DFT results

crystal & system & theory & remark & stiffness matrix element C11 [GPa] & stiffness matrix element C22 [GPa] & stiffness matrix element C33 [GPa] & stiffness matrix element C23 [GPa] & stiffness matrix element C13 [GPa] & stiffness matrix element C12 [GPa] \\
\hline
Pca2₁ Hf0.25Zr0.75O2 with 3.12% Si on the cation sites & stress-free, one quasi-random Zr24Hf7SiO64 cell, single domain, axis 1 the long one and 3 along the polarization as counted from fluorite & r²SCAN+rVV10 & not checked against measurements & 332 & 356 & 374 & 116 & 96 & 115 \\
polar orthorhombic (Pca21) ZrO2 with Ca on 6.25% of the cation sites and compensating vacancies on 3.12% of the O sites & (001) film at +2% biaxial strain, one quasi-random Zr30Ca2O62 cell, single domain, axis 1 the long one and 3 along the polarization as counted from fluorite & PBEsol & not checked against measurements; the polar phase is strongly distorted & 251 & 335 & 352 & 107 & 89 & 79 \\